First-principles data

GAM predicts that the (10$\bar{1}$0) facet of La$_{2}$PtAs$_{2}$ (P6$_{3}$/mmc) (7.5 Å film) has a density of states N(E) averaged over approximately E$_{F}$ ± 0.2 eV of 0.507 states/eV per atom. LDA gives a film, in (0001) orientation, of NbCo$_{3}$ (about 14 Å thick) a density of states N(E) averaged over approximately E$_{F}$ ± 0.2 eV of 1.184 states/eV per atom, a degree of spin polarisation around E$_{F}$ of -20.14 % and a largest local spin magnetic moment μ$_{spin}$ of 0.857 μB. HISS predicts that the (11-20) surface of Co5Cu (P-6m2) (3.7 Å film) (remark: doubtful: the run may have ended in a false, metastable or unconverged electronic or spin state) has a density of states N(E) averaged over approximately E$_{F}$ ± 0.2 eV of 0.174 states/eV per atom, a degree of spin polarisation around E$_{F}$ of 18.99 % and a largest local spin magnetic moment μ$_{spin}$ of 2.371 μB. BEEF-vdW predicts that the (001) facet of MoRh$_{2}$ (Pnma) (16.4 Å film) has a density of states N(E) averaged over approximately E$_{F}$ ± 0.2 eV of 0.743 states/eV per atom. WC gives TiNbC (R3m) a density of states N(E) averaged over approximately E$_{F}$ ± 0.2 eV of 0.755 states/eV per atom and a mean Fermi velocity ⟨v$_{F}$⟩ of 3.231 10⁵ m/s. WC predicts that ZrTiPdIn (P4mm) has a density of states N(E) averaged over approximately E$_{F}$ ± 0.2 eV of 1.049 states/eV per atom and a mean Fermi velocity ⟨v$_{F}$⟩ of 2.584 10⁵ m/s. HSE06 predicts that a (100) film of CaInN (about 11 Å thick (on the ordered crystal's own axes), with Tl for the outermost In) has a density of states N(E) averaged over approximately E$_{F}$ ± 0.2 eV of 0.128 states/eV per atom. PBEsol gives a (10-10) film of Sc6Zr2Ag (about 15 Å thick (on the ordered crystal's own axes), with Lu for the outermost Sc) a density of states N(E) averaged over approximately E$_{F}$ ± 0.2 eV of 1.384 states/eV per atom. r2SCAN gives the (001) facet of CoCu$_{2}$ (I4/mmm) (11.0 Å film) a density of states N(E) averaged over approximately E$_{F}$ ± 0.2 eV of 0.711 states/eV per atom, a degree of spin polarisation around E$_{F}$ of -58.18 % and a largest local spin magnetic moment μ$_{spin}$ of 1.882 μB. TM gives the (11$\bar{2}$0) facet of Ba$_{2}$Pt (R$\bar{3}$m) (9.0 Å film) a density of states N(E) averaged over approximately E$_{F}$ ± 0.2 eV of 0.646 states/eV per atom. r²SCAN+SOC predicts that the (010) surface of Zr2RhAu6 (C2/m) (5.8 Å film) has a density of states N(E) averaged over approximately E$_{F}$ ± 0.2 eV of 0.516 states/eV per atom. HSE03 predicts that Hf$_{2}$Ga$_{2}$Al (Fdd2) has a density of states N(E) averaged over approximately E$_{F}$ ± 0.2 eV of 0.432 states/eV per atom.